Cr2ZnN3 (#71), (010) slab
functional: r²SCAN
γ_surf: 1.34 J/m^2

Nb2Mg3O8 (#12)
functional: r2SCAN, Reuss's bound at 300 K
r2SCAN-calculated K_Reuss at 300 K: 111.3 GPa

Ba3Sr6Pt (R-3m)
functional: r2SCAN, at 300 K with vibrations
equilibrium volume at 300 K (r2SCAN + phonons): 55.73 Å3/atom

In3Cs6As5 (#64)
functional: r2SCAN+rVV10
E_form: -0.59 eV atom⁻¹

BeSeO4 (I-4)
functional: DD-RSH-CAM with spin-orbit coupling
calculated electronic band gap: 9.61 eV

Zn2GeSiAs4 (I-42m)
functional: HSE06+D3
magnetic moment: 0.00 Bohr magnetons per atom

Ga3Fe (#136), (111) slab, no spin
functional: r²SCAN
γ_surf: 1.39 J/m^2

Ta3S4 (P-6m2), no spin
functional: r²SCAN
volume: 17.0 Å3/atom

Nb3TaTiHfO8N4 (#4)
functional: HSE
calculated electronic band gap: 3.06 eV

Bi2LaTe4I (#156)
functional: HSE
calculated electronic band gap: 1.26 eV

MoWN (#113)
functional: GGA-PBEsol
ρ: 13.78 g/cm3
formation energy ΔEcp relative to the most competing phases: 57 meV/atom
electronic density of states at the Fermi level N(EF): 0.37 per eV per atom

Fe3TiSi2 (#164)
functional: r²SCAN
ρ: 6.91 g/cm3
formation energy ΔEcp relative to the most competing phases: 5 meV/atom
atomization energy per atom: 5.12 eV atom⁻¹

In3Se4 (#12)
functional: optB88-vdW
ρ: 5.99 g/cm3
formation energy ΔEcp relative to the most competing phases: 6 meV/atom
electronic density of states at the Fermi level N(EF): 0.18 per eV per atom

ZnFe4Zr (#216)
functional: r²SCAN
calculated electronic band gap: 0.00 eV

Sn2MgF6 (#31)
functional: rev-vdW-DF2
ρ: 4.44 g/cm3
formation energy ΔEcp relative to the most competing phases: 25 meV/atom

NbLi7O6 (#146)
functional: r²SCAN
E_form: -2.32 eV atom⁻¹